Task: estimate the SCAN result for Ba₃Tb₂P₄S₁₆ in Pbcn (remark: 4f levels left out).
Answer: computed energy band gap 2.75 eV

Q: What does PBE0 give for Ag7AsS6 in P213 (on the r2SCAN structure)?
A: The computed energy band gap is 2.18 eV.